Computed values

Formula & Space group & Theory & Volume [Å³ per atom] \\
\hline
LaAlTa2O8 & #10 & PET-OMAD-S (machine-learned potential) & 12 \\